{"formula": "Sc5GeTe5", "sg": "C2/m, monoclinic", "case": "(010)-oriented surface", "xc": "r2SCAN+rVV10", "surface energy γ [J m⁻²]": 0.54}
{"formula": "ErFeIr", "sg": "Imma, orthorhombic", "case": "(013)-oriented surface", "xc": "r2SCAN", "surface energy γ [J m⁻²]": 2.00}
{"formula": "MgFeCrO4", "sg": "P4_122, tetragonal", "case": "neutral missing O atom", "xc": "r2SCAN+U", "change in total supercell magnetisation on introducing a vacancy [μ_B]": -2}
{"formula": "Hf6Co16Ge7", "sg": "Fm-3m, cubic", "xc": "r2SCAN+rVV10", "total magnetic moment per atom [μB per atom]": 0.00}